Calculated properties

r2SCAN run on Cs2NaFe2S4 (#5) finished: magnetic moment = 0.00 Bohr magnetons per atom
r2SCAN run on OsAsTe (P21/c) finished: magnetic moment = 0.00 Bohr magnetons per atom
r2SCAN run on CdMn2O4 (I41/amd) finished: magnetic moment = 0.00 Bohr magnetons per atom
r2SCANh run on TiTaO4 (C2/m) finished: magnetic moment = 0.14 Bohr magnetons per atom
PBE run on Cs2CoS2 (#72) finished: magnetic moment = 0.00 Bohr magnetons per atom
r2SCAN run on NaBa2N (#194) finished: magnetic moment = 0.04 Bohr magnetons per atom
r2SCAN run on CaThF6 (#65) finished: magnetic moment = 0.00 Bohr magnetons per atom
r2SCANh run on Th2SbON (#119) finished: magnetic moment = 0.00 Bohr magnetons per atom
vdW-DF-cx run on CuI (Pmm2) finished: magnetic moment = 0.00 Bohr magnetons per atom
r2SCAN run on Ge2SeS (P21/m) finished: magnetic moment = 0.00 Bohr magnetons per atom
r2SCAN run on MnZr2N3 (#71) finished: magnetic moment = 0.00 Bohr magnetons per atom
r2SCAN+U run on Mg2Ni3CoO6 (C2/m) finished: magnetic moment = 0.25 Bohr magnetons per atom
r2SCANh run on RbAu3Se2 (#164) finished: magnetic moment = 0.00 Bohr magnetons per atom
HSEsol run on Tl3InCl6 (#149) finished: magnetic moment = 0.00 Bohr magnetons per atom
r2SCAN+rVV10 run on VMoO2F4 (#87) finished: magnetic moment = 0.00 Bohr magnetons per atom
r2SCAN run on LiPaO3 (#59) finished: magnetic moment = 0.00 Bohr magnetons per atom